First-principles data

| Formula | Symmetry | Case | Functional | Remark | Electron effective mass [electron masses] | measured |
|---|---|---|---|---|---|---|
| GaAl6P4As3 | R3m | - | BEEF-vdW | - | 0.34 | - |
| tetragonal Pb3Zn2S5 (lead zinc sulfide) | I-4m2, No. 119 | - | MS-PBEl | - | 1.09 | - |
| monoclinic H8NC3Cl | P21/c, No. 14 | - | vdW-DF3-opt2 | - | 2.00 | - |
| hexagonal Ga2ScB3N6 | P-62m, No. 189 | keeping the Ga2AlB3N6 lattice | SOGGA | doubtful | 1.30 | - |
| C4H8CuN2O4 | P21/c | at 4 GPa | rVV10 | doubtful | 2.68 | - |
| hexagonal boron monophosphide (BP) | P63/mmc, No. 194 | - | DFT-LDA | - | 0.43 | BP (zincblende, F-43m): electron mass = 0.67 m_e (300 K) |
| monoclinic BaPbHgO2Br2 | Cm, No. 8 | - | r2SCAN meta-GGA | - | 0.79 | - |
| trigonal SrTlO6Br | P312, No. 149 | keeping the SrTlO6I lattice | GGA-PBEsol | - | 0.43 | - |
| C7H5NO5 | P-1 | +1.5% biaxial strain in the (001) plane | N12 | - | 4.06 | - |
| tetragonal CClN | P4/nmm, No. 129 | - | DFT-LDA | - | 1.21 | - |
| tetragonal Tl3SeO4F | I4/mcm, No. 140 | - | LAK | doubtful | 0.73 | - |
| orthorhombic AsN2F5 | Immm, No. 71 | - | r2SCAN+D3(BJ) | - | 1.37 | - |
| rhombohedral ZnAl4As4S | R3m, No. 160 | - | SG4 | - | 0.33 | - |
| cubic Cs2NpI6 (cesium neptunium iodide) | Fm-3m, No. 225 | - | MS-PBEl | doubtful | 3.21 | - |
| ZnMn2TiO6 | R3 | +1.5% biaxial strain in the (0001) plane, other dimensions held | GGA-PBEsol | doubtful | 2.21 | - |
| triclinic C6H12N2PdS4 | P-1, No. 2 | -3% (100) biaxial strain | r2SCAN+D3(BJ) | doubtful | 7.05 | - |